TiPd3 (#194) | r2SCAN | resistivity times mean free path along worst axis 34.8 ×10⁻¹⁶ Ω m²
Y2Pt2Bi (#127) | r2SCAN | shear modulus 35.2 GPa | Young's modulus 94.6 GPa | Poisson ratio 0.34 | density 11.3 g/cm³ | hydrostatic bulk modulus 101 GPa | universal anisotropy index 0.09